Simulation summary

LaZrSi (space group P4/nmm), Ta substituting for Zr, 1 in 8 by PET-OMat-S (machine-learned potential) → substitution energy 0.42 eV
ordered Mg₀.₁₂₅Cd₀.₈₇₅Te (space group Fmm2), antimony replacing tellurium (site 1 of 4), site fraction 1/24 by HSE06 → substitution energy 2.09 eV
Pt₆Mg₅Ca (space group Cmmm), lead replacing magnesium (site 2 of 3), site fraction 1/15 by HSE06 (remark: doubtful: it includes the strain energy of another functional's geometry) → substitution energy 1.43 eV
Al₅Au₇ (space group C2/m), thallium replacing aluminum (12-fold site), site fraction 1/15 by r²SCAN → substitution energy 1.46 eV
Mg₃K₂SiP₄ (space group C2), silver replacing magnesium (site 1 of 3), site fraction 1/9 by r2SCAN+SOC → substitution energy 2.33 eV
PtIr₃ (space group C2/m), nickel replacing platinum, site fraction 1/9 by r²SCAN → substitution energy -0.21 eV
AlGa₄Cu (space group I4/mcm), tin replacing aluminum, site fraction 1/4 by BEEF-vdW (remark: doubtful: it includes the strain energy of another functional's geometry) → substitution energy 0.65 eV
ordered In₂.₅Al₀.₅N₂As (space group P3m1), tin replacing indium (site 1 of 5), site fraction 1/15 by PET-MAD-S 1.6 (machine-learned potential) → substitution energy 0.50 eV
CrV₃Zr₂ (space group R3̄m), titanium replacing vanadium, site fraction 1/12 by r2SCAN+SOC → substitution energy 0.27 eV
niobium diselenide (NbSe₂) (space group P6₃/mmc), germanium replacing niobium (site 1 of 2), site fraction 1/12 by r2SCAN+D3(BJ) → substitution energy 3.05 eV
chalcopyrite copper aluminum ditelluride, tin replacing tellurium, site fraction 1/16 by SG4 → substitution energy 1.86 eV
L12 SnNi₃ (space group Pm3̄m), calcium replacing tin, site fraction 1/8 by PBEsol → substitution energy 1.70 eV
AlB2-type vanadium diboride (space group P6/mmm), nickel replacing vanadium, site fraction 1/8 by r²SCAN → substitution energy 3.04 eV
Al₂Co₂Si (space group P3̄m1), lead replacing aluminum, site fraction 1/12 by r2SCAN+rVV10 → substitution energy 2.06 eV
Sn₃InPt₁₂ (space group P4/mmm), aluminum replacing platinum (site 1 of 5), site fraction 1/24 by r²SCAN → substitution energy -0.78 eV
NbTa₂CN₂ (space group P3m1), zirconium replacing niobium, site fraction 1/4 by MS0 (remark: doubtful: it includes the strain energy of another functional's geometry) → substitution energy 0.24 eV
CaNi2P2O8 (space group R-3), Ba substituting for Ca, 1 in 4 by HSE06 (remark: doubtful: it includes the strain energy of another functional's geometry) → substitution energy -1.00 eV
ordered Ga₀.₈₇₅Al₀.₁₂₅P₀.₂₅As₀.₇₅ (space group R3m), iron replacing gallium (site 6 of 7), site fraction 1/21 by r²SCAN → substitution energy 1.68 eV
GaCu₇Si₂ (space group I4/mmm), lead replacing gallium, site fraction 1/5 by r2SCAN+SOC (remark: doubtful: it includes the strain energy of another functional's geometry) → substitution energy 1.03 eV
Sn3Ge3Se5Te (space group P3m1), Bi substituting for Sn (site 2 of 3), 1 in 9 by WC (remark: doubtful: it includes the strain energy of another functional's geometry) → substitution energy 0.67 eV
Ti4W4C5 (space group R3m), Zr substituting for Ti (3-fold site), 1 in 8 by r²SCAN → substitution energy 0.37 eV
Ta2NbMoS8 (space group Pmm2), Te substituting for S (next to 2 Mo and 1 Ta), 1 in 16 by LDA (remark: doubtful: it includes the strain energy of another functional's geometry) → substitution energy 1.15 eV
AlPtRh₂ (space group I4̄m2), indium replacing aluminum, site fraction 1/8 by r2SCAN+rVV10 → substitution energy 1.14 eV
InIr₂Mg (space group Fm3̄m), calcium replacing magnesium, site fraction 1/8 by OFR2 (remark: doubtful: it includes the strain energy of another functional's geometry) → substitution energy 0.76 eV